DFT results

Formula, Symmetry, Case, Functional, Average outward breathing displacement of the defect's nearest neighbours [angstrom], Largest displacement magnitude among host-lattice atoms [angstrom]
Ga2ZnO4 spinel, -, "V_Zn^× center, 28-atom cell", PBE, 0.121, 0.126
zirconium titanium nitride ZrTiN, Pmn2_1, "V_N^× center, 24-atom cell", LDA, 0.042, 0.100
mercury zinc oxide HgZnO2, R3m, "V_Hg^× center, 28-atom cell", PBEsol, -0.006, 0.250
YSc6InN8, Cmmm, "neutral N vacancy (next to 1 In, 4 Sc and 1 Y), 32-atom cell", PBE, 0.050, 0.225
ZrTiVN3, P3m1, "neutral N vacancy (next to 3 V and 3 Zr), 24-atom cell", PBE, 0.058, 0.108
thallium bismuth selenide TlBiSe2, R-3m, "Bi_Tl^× center, 28-atom cell", PBEsol, -0.171, 0.182
Ge2SiN4, I-42d, "V_Ge^× center, 28-atom cell", PBEsol, 0.046, 0.126
platinum nickel telluride PtNiTe2, R3m, "V_Pt^× center, under +1.5% of biaxial strain in the (0001) plane, 28-atom cell", rev-vdW-DF2, -0.545, 0.715